{"compound": "iron monoboride (FeB)", "space_group": "I41/amd, no. 141", "method": "DFT-r2SCAN", "ρ_calc [g/cm³]": 6.78, "decomposition energy (negative if stable) [meV per atom]": 8, "cohesive energy of the solid [eV/atom]": 5.69, "DOS at EF [per eV per atom]": 0.42, "experiment": "FeB (Pnma): density 6.75 g/cm³"}
{"compound": "Mg2YNaS4", "space_group": "P2/c, no. 13", "method": "DFT-r2SCAN", "ρ_calc [g/cm³]": 3.01, "decomposition energy (negative if stable) [meV per atom]": 36, "cohesive energy of the solid [eV/atom]": 4.43}
{"compound": "Ag15Cd8ZnAlGe7Se32", "space_group": "P1", "method": "HSEsol", "ρ_calc [g/cm³]": 5.71, "decomposition energy (negative if stable) [meV per atom]": 22}
{"compound": "MgSO4", "space_group": "R-3c", "method": "DFT-r2SCAN", "ρ_calc [g/cm³]": 2.76, "decomposition energy (negative if stable) [meV per atom]": 25, "cohesive energy of the solid [eV/atom]": 4.77, "experiment": "MgSO4 (Cmcm): density 2.93 g/cm³; MgSO4 (phase not stated): cohesive energy 4.668 eV per atom (from formation enthalpy)"}
{"compound": "TiHgTeO6", "space_group": "P312, no. 149", "method": "r2SCAN+rVV10", "ρ_calc [g/cm³]": 6.94, "decomposition energy (negative if stable) [meV per atom]": 7, "cohesive energy of the solid [eV/atom]": 4.52}
{"compound": "Pt2Ni2Co", "space_group": "R-3m, no. 166", "method": "DFT-r2SCAN", "ρ_calc [g/cm³]": 14.65, "decomposition energy (negative if stable) [meV per atom]": 151, "cohesive energy of the solid [eV/atom]": 5.05, "DOS at EF [per eV per atom]": 1.09}
{"compound": "K3Mo2O8", "space_group": "C2/c", "method": "r2SCAN+U", "ρ_calc [g/cm³]": 3.13, "decomposition energy (negative if stable) [meV per atom]": 79}
{"compound": "LuZr2TaPbC3", "space_group": "P63mc", "method": "DFT-r2SCAN", "ρ_calc [g/cm³]": 10.46, "cohesive energy of the solid [eV/atom]": 6.99, "DOS at EF [per eV per atom]": 0.291}
{"compound": "barium hexafluorotitanate (BaTiF6)", "space_group": "R-3m, no. 166", "method": "DFT-r2SCAN", "ρ_calc [g/cm³]": 4.34, "decomposition energy (negative if stable) [meV per atom]": -96, "cohesive energy of the solid [eV/atom]": 5.47}
{"compound": "K2Nd18Te21", "space_group": "P-62m", "method": "r2SCAN+rVV10", "ρ_calc [g/cm³]": 6.38, "decomposition energy (negative if stable) [meV per atom]": 20, "DOS at EF [per eV per atom]": 0.49}
{"compound": "iron tetraboride (FeB4)", "space_group": "Pnnm, no. 58", "method": "DFT-r2SCAN", "ρ_calc [g/cm³]": 4.63, "decomposition energy (negative if stable) [meV per atom]": 14, "cohesive energy of the solid [eV/atom]": 5.98, "DOS at EF [per eV per atom]": 0.29}
{"compound": "Ti4MgC3N2", "space_group": "P3m1, no. 156", "method": "DFT-r2SCAN", "ρ_calc [g/cm³]": 4.45, "decomposition energy (negative if stable) [meV per atom]": 109, "cohesive energy of the solid [eV/atom]": 6.41, "DOS at EF [per eV per atom]": 0.17}
{"compound": "Ti14C13Bi", "space_group": "R3m, no. 160", "method": "DFT-PBEsol", "ρ_calc [g/cm³]": 5.77, "decomposition energy (negative if stable) [meV per atom]": 26, "DOS at EF [per eV per atom]": 0.16}
{"compound": "CuAu-type copper indium diselenide", "method": "r2SCAN+rVV10", "ρ_calc [g/cm³]": 5.77, "decomposition energy (negative if stable) [meV per atom]": -31, "cohesive energy of the solid [eV/atom]": 3.58, "DOS at EF [per eV per atom]": 0.00, "experiment": "CuInSe2 (I-42d): cohesive energy 3.239 eV per atom (mass spectrometry); CuInSe2 (chalcopyrite, I-42d): density 5.77 g/cm³"}
{"compound": "SrSi4O9", "space_group": "P321, no. 150", "method": "DFT-r2SCAN", "ρ_calc [g/cm³]": 3.63, "decomposition energy (negative if stable) [meV per atom]": 49, "cohesive energy of the solid [eV/atom]": 6.32}
{"compound": "Co7Ti4Ge4", "space_group": "P-43m, no. 215", "method": "DFT-r2SCAN", "ρ_calc [g/cm³]": 7.81, "decomposition energy (negative if stable) [meV per atom]": 21, "cohesive energy of the solid [eV/atom]": 4.99, "DOS at EF [per eV per atom]": 0.41}
{"compound": "Al4CoFeMn2", "space_group": "C2/m, no. 12", "method": "DFT-r2SCAN", "ρ_calc [g/cm³]": 5.38, "cohesive energy of the solid [eV/atom]": 4.09, "DOS at EF [per eV per atom]": 0.321}
{"compound": "diindium pentatelluride (In2Te5)", "space_group": "I4/m, no. 87", "method": "r2SCAN+rVV10", "ρ_calc [g/cm³]": 5.95, "decomposition energy (negative if stable) [meV per atom]": -10, "cohesive energy of the solid [eV/atom]": 2.83}
{"compound": "Sc4K3Te8", "space_group": "C2/m, no. 12", "method": "r2SCAN+rVV10", "ρ_calc [g/cm³]": 4.55, "cohesive energy of the solid [eV/atom]": 4.03, "DOS at EF [per eV per atom]": 0.196}
{"compound": "InAu2Te6", "space_group": "P-31m, no. 162", "method": "DFT-r2SCAN", "ρ_calc [g/cm³]": 8.51, "decomposition energy (negative if stable) [meV per atom]": 91, "cohesive energy of the solid [eV/atom]": 2.63, "DOS at EF [per eV per atom]": 0.51}
{"compound": "Nd2O3", "space_group": "P-3m1", "method": "r2SCAN0", "ρ_calc [g/cm³]": 7.30, "experiment": "density 7.24 g/cm³ (hexagonal, 298 K)"}
{"compound": "Y3ScO4(O2)2", "space_group": "C2/m", "method": "r2SCAN+rVV10", "ρ_calc [g/cm³]": 4.91, "cohesive energy of the solid [eV/atom]": 6.53}
{"compound": "Au3Y", "space_group": "Pmmn, no. 59", "method": "DFT-r2SCAN", "ρ_calc [g/cm³]": 14.22, "cohesive energy of the solid [eV/atom]": 4.36, "DOS at EF [per eV per atom]": 0.324}
{"compound": "InBeGeN3", "space_group": "Cc, no. 9", "method": "DFT-r2SCAN", "ρ_calc [g/cm³]": 5.99, "decomposition energy (negative if stable) [meV per atom]": 54, "cohesive energy of the solid [eV/atom]": 4.54}